DFT results

Calculations on Co at an interstitial site (Coᵢ) in tantalum nitride (TaN) (P6̄m2, #187) with r2SCAN yield a Bader charge of Co of -0.44 e, a magnetic moment of Co of 0.37 μB, a relaxation volume of 13.2 Å³, a shortest Co-N distance of 1.86 Å and a shortest Co-Ta distance of 2.33 Å. With ωB97M-V//ωB97X-D3(BJ), we obtain for gaseous SeF4 (name: selenium tetrafluoride) a F 2p share of the orbital emptied by vertical ionization of 67 %, a Se 4s share of the orbital emptied by vertical ionization of 16 %, a Se 4p share of the orbital emptied by vertical ionization of 14 % and a root-mean-square radius of the orbital emptied by vertical ionization of 1.7 Å. With HSE06 on r2SCAN geometries, we obtain for an In atom (bonded to 5 O; 3.28 Å from the defect) at an O vacancy holding two H (charge +2; as one H on metal and a hydroxyl; the missing O was bonded to 2 In and 1 Ga; nearest metals Ga at 1.7 Å, In at 2.0 Å, In at 2.3 Å, In at 3.6 Å and Zn at 4.6 Å) in a-InGaZnO₄ at a low density of 4.75 g/cm³ (remark: such values missed their lab check, which had only other elements; a learned potential made the glass) a quadrupole coupling C_Q of ¹¹⁵In of -335 MHz. Calculations on interstitial Mo in B-Nb2O5 (C2/c) (in the growth that favours it most, with chemical potentials relative to the elements of 0 eV for Mo) with r2SCAN with HSE06 band edges (remark: a lower state may be missing; the guest may have taken a host atom's site; an unsure finite-size correction; not checked against measurements) yield a formation energy with Fermi level at valence band top (charge +5) of -14.03 eV.